Calculated properties

crystal & space group & functional & remark & result \\
\hline
CeNi3B2 & No. 191 & RPA@r2SCAN & doubtful: it includes the strain energy of another functional's geometry & formation energy per atom -0.35 eV per atom \\
Rb2TiBrCl5 & No. 107 & r2SCAN & - & calculated E_gap 2.12 eV \\